First-principles data

formula & symmetry & functional & remark & ΔH$_{mix}$ relative to Li$_2$ZnGe$_2$O$_6$ (P2) and Li$_2$ZnSi$_2$O$_6$ (P2) [meV/atom] \\
\hline
Li$_2$ZnSiGeO$_6$ & P2 & r2SCAN meta-GGA & doubtful: it includes the strain energy of another functional's geometry & 6.522 \\